oxygen adatom on a free-standing trigonal-prismatic (2H) MoS2 monolayer was studied in rev-vdW-DF2 (remark: not checked against measurements), where its binding energy of the free neutral atom to the sheet (positive if bound) equals 3.65 eV. Within rev-vdW-DF2, an adatom of Co on free-standing monolayer h-BN (remark: not checked against measurements) is found to have a binding energy of the free neutral atom to the sheet (positive if bound) of 0.57 eV. an adatom of O on free-standing monolayer 2H-MoTe2 was studied in DFT-HSE06 (remark: the same atoms are lower as another defect; not checked against measurements), where its binding energy of the free neutral atom to the sheet (positive if bound) equals 2.38 eV. Within DFT-HSE06, gold adatom on a free-standing trigonal-prismatic (2H) MoSe2 monolayer (remark: not checked against measurements) is found to have a binding energy of the free neutral atom to the sheet (positive if bound) of 0.48 eV. Within rev-vdW-DF2, an adatom of Au on free-standing monolayer WS2 (2H) under 2% biaxial compression (remark: not checked against measurements) is found to have a binding energy of the free neutral atom to the sheet (positive if bound) of 0.82 eV. Within rev-vdW-DF2, In_ad on free-standing ML InSe (remark: depends on the cell's size; not checked against measurements) is found to have a binding energy of the free neutral atom to the sheet (positive if bound) of 1.73 eV. Within DFT-HSE06, molybdenum adatom on a free-standing trigonal-prismatic (2H) WSe2 monolayer (remark: the same atoms are lower as another defect; not checked against measurements) is found to have a binding energy of the free neutral atom to the sheet (positive if bound) of 0.33 eV. Bi adsorbed on free-standing monolayer 1T-SnS2 was studied in DFT-HSE06 (remark: depends on the cell's size; not checked against measurements), where its binding energy of the free neutral atom to the sheet (positive if bound) equals 0.56 eV.